r²SCAN+rVV10 gives Ho-doped, O-deficient tetragonal HfO<sub>2</sub> (P42/nmc) with Ho on 18.8% of cation sites and compensating vacancies on 4.69% of O sites (zero external stress, random alloy modelled by one Hf<sub>26</sub>Ho<sub>6</sub>O<sub>61</sub> SQS) (remark: the tetragonal cell is distorted, and is tetragonal only on average; nearer to cubic than to tetragonal) a mean Born dynamical charge of Ho of 3.95 e, a mean Born dynamical charge of Hf of 5.21 e and a mean Born dynamical charge of O of -2.61 e.